DFT results

compound	symmetry	method	remark	energy of mixing from SnSe and SrSe in the Fm-3m structure [meV/atom]
SrSn3Se4	Pm-3m	MS0	doubtful	14.00
Sr₃SnSe₄	Pm-3m	DFT (LDA)	doubtful: the cell and its end members may not have kept one structure	16.69